PBEsol on r²SCAN geometries run on amorphous HfO₂ layer contacted on both sides by Pt(111), interstitial N (0.9 Å outside the electrode's outer plane; nearest its centre are N at 0.0 Å, Pt at 2.0 Å and Pt at 2.0 Å) in a stack (remark: atoms' shifts narrowly missed their lab check; one small model of the interface; the stack has a lower, rebuilt form) finished: initial-state Pt 4f binding-energy shift caused by the defect (one atom 3.7 Å from the defect's centre, the higher in value of 2 sorts there) = 0.00 eV, initial-state O 1s binding-energy shift caused by the defect (one atom 3.8 Å from the defect's centre) = 0.00 eV